Computed values

Crystal, Case, Method, Remark, Result
amorphous InGaZnO₄ cooled from the melt at 270 K/ps, "O atom (bonded to 2 In, 1 Ga and 1 Zn at 1.93 to 2.22 Å), quenched structure 4, no defects", r2SCAN with semicore states, such values missed their lab check; a learned potential made the glass, quadrupole coupling C_Q of ¹⁷O -2.56 MHz
"Ti-substituted Pca2₁ HfO₂, 6.25% of cation sites", "(111) layer under equibiaxial strain of 0%, one Hf₃₀Ti₂O₆₄ special quasi-random cell, domain-wall-free switching through Pbcm with oxygen displaced across the cation layers", HSE06 on r2SCAN+rVV10 geometries, -, computed band gap (at the transition state) 4.71 eV
"P21/c-phase HfO₂ with 6.25% Ce on cation sites, the dopants filling adjacent cation planes in turn, with the plane normal along the polar phase's b axis", "no applied stress or strain, modeled with a Hf₃₀Ce₂O₆₄ cell", r2SCAN+rVV10, not checked against measurements, Hill bulk modulus 176 GPa; Hill shear modulus 99 GPa
gaseous Zr(NH2)4, -, PBE0-D3(BJ), -, dipole moment 0.01 D; HOMO energy -6.79 eV; computed HOMO-LUMO gap 6.34 eV; zero-point energy 255.5 kJ/mol; standard entropy at 298 K 406 J/(mol K); harmonic wavenumber of the strongest infrared band 624 cm-1